Calculated properties

When Zr6Rh7Ga16 [Fm-3m] is calculated with r2SCAN, the net magnetic moment μ is 0.00 μB/atom.